First-principles data

Calculations on a sheet of Zn3Si2GeS9 with PBE+D3(BJ) (remark: doubtful) yield a vacuum work function of 6.57 eV.
Calculations on the Pd<sub>6</sub>Ge<sub>2</sub>Si (10-10) surface (P-62m, No. 189) (5.8 Å film) with DFT (LDA) yield a vacuum work function of 4.95 eV.
Calculations on the (11-20) surface of Ti3NbN4 (R-3m) (4.5 Å film) with WC yield a vacuum work function of 3.19 eV.
With DFT-PBEsol, we obtain for the MnAuZn<sub>2</sub> (110) surface (P4/mmm, No. 123) (7.8 Å film) a vacuum work function of 4.66 eV.
With DFT-PBEsol, we obtain for the Fe<sub>5</sub>PtNi<sub>4</sub> (110) surface (P4/mmm, No. 123) (7.2 Å film) a vacuum work function of 4.84 eV.
Calculations on the L10 CoPt (101) surface (P4/mmm, No. 123) (8.7 Å film) with DFT-PBE yield a vacuum work function of 5.17 eV.
With DFT (LDA), we obtain for the Cu<sub>2</sub>GeSe<sub>4</sub> (101) surface (I-42m, No. 121) (4.8 Å film) a vacuum work function of 5.85 eV.
Calculations on an ultrathin sheet of Sc<sub>2</sub>BiSbSe<sub>4</sub>Te<sub>2</sub> (Cm, No. 8) (2 layers) with PBE+D3(BJ) (remark: doubtful) yield a vacuum work function of 3.21 eV.
With DFT-r2SCAN, we obtain for the hexagonal Laves phase TaCr<sub>2</sub> (10-10) surface (8.4 Å film) (remark: doubtful) a vacuum work function of 4.33 eV.
With r2SCAN+rVV10, we obtain for the (11-20) surface of TaSnS2 (P63/mmc) (4.9 Å film) a vacuum work function of 4.52 eV.
Calculations on the B27 titanium monosilicide (010) surface (5.5 Å film) with DFT-PBE yield a vacuum work function of 4.10 eV.
With DFT-PBE, we obtain for the (11-20) surface of TiNbAlC (P63mc) (6.2 Å film) a vacuum work function of 3.35 eV.
With DFT-PBE, we obtain for the MgAu<sub>2</sub>Al (10-10) surface (P6<sub>3</sub>/mmc, No. 194) (7.6 Å film) a vacuum work function of 4.34 eV.
With DFT-PBE, we obtain for the TaMn (100) surface (Cmmm, No. 65) (11.1 Å film) a vacuum work function of 3.62 eV.
With RPBE, we obtain for the CSi<sub>2</sub> (100) surface (Imm2, No. 44) (4.8 Å film) a vacuum work function of 5.06 eV.
With DFT-r2SCAN, we obtain for a (111) slab of AcH<sub>2</sub> (actinium dihydride) (Fm-3m, No. 225) (16.9 Å film) a vacuum work function of 2.24 eV.
With DFT-PBE, we obtain for the ZrPtSi (110) surface (F-43m, No. 216) (4.3 Å film) a vacuum work function of 3.47 eV.
Calculations on a (111)-oriented film of CoSi<sub>2</sub> (cobalt disilicide) (about 9 Å thick, with W for the outermost Si) with DFT-PBEsol yield a vacuum work function of 4.36 eV.
Calculations on the VTaSe<sub>4</sub> (100) surface (Cmmm, No. 65) (8.7 Å film) with DFT-PBE yield a vacuum work function of 5.22 eV.
With DFT-PBE, we obtain for the ordered W<sub>0.5</sub>Mo<sub>0.5</sub>Si<sub>2</sub> (010) surface (Cmmm, No. 65) (3.9 Å film) a vacuum work function of 4.49 eV.
Calculations on an ultrathin sheet of ordered FeS<sub>0.5</sub>Se<sub>0.5</sub> (P4mm, No. 99) (3 layers) with DFT (LDA) (remark: doubtful) yield a vacuum work function of 5.06 eV.
With DFT-PBE, we obtain for the ordered GaP<sub>0.4</sub>As<sub>0.4</sub>Sb<sub>0.2</sub> (100) surface (Imm2, No. 44) (6.0 Å film) a vacuum work function of 4.67 eV.
Calculations on the (010) surface of HfSn3O8 (Cmmm) (3.4 Å film) with DFT-r2SCAN yield a vacuum work function of 6.16 eV.
With DFT-PBE, we obtain for the ordered PbS<sub>0.5</sub>Se<sub>0.5</sub> (11-20) surface (R-3m, No. 166) (6.5 Å film) a vacuum work function of 4.35 eV.